Compound; System; Method; Remark; Bulk-normalized out-of-plane polarization at the film's midplane [%]
MFM capacitor at V = 0 (film: Pca21 Hf₀.₅Zr₀.₅O₂ (001), both electrodes: TiN (111) with Ti termination); N = 8 cation planes, ordered alloy, strained rock-salt TiN fitted to the film, atomically sharp single-domain model, polarization referenced to cubic fluorite, Nb replacing the electrode metal in the plane touching the top interface, polarization directed away from the top interface; r²SCAN+rVV10; "not checked against measurements; the film became distorted at an interface"; 89